hexagonal TaNb6C2N5 (P-6m2, #187) was studied in TPSS (remark: doubtful: it includes the strain energy of another functional's geometry), where its formation energy equals -0.98 eV atom⁻¹.